DFT results

MoF6 adsorbed on CO-precovered Mo(321) with 7.2 CO per nm², 1.11 nm² cell by rev-vdW-DF2 (remark: the layer rearranges into a higher form than its reference, and a lower one may exist; an adsorbed state may be short-lived) → net Bader charge on the adsorbate -1.18 e, work function change on adsorption 0.50 eV, highest harmonic wavenumber of the adsorbate 690 cm-1
Ru(acac)3 adsorbate on the (10-15) face of Ru bearing an adlayer of 5.9 aluminum atoms per square nanometer, 1.69 nm² cell, acac: acetylacetonate by rev-vdW-DF2 → net Bader charge on the adsorbate -1.54 e, work function change on adsorption -0.90 eV, highest harmonic wavenumber of the adsorbate 3114 cm-1
SiCl4 adsorbed on the Si-terminated Mo3Si(110) surface precovered with 8.9 Si atoms/nm², 1.35 nm² cell by rev-vdW-DF2 → net Bader charge on the adsorbate -0.05 e, work function change on adsorption -0.06 eV, highest harmonic wavenumber of the adsorbate 593 cm-1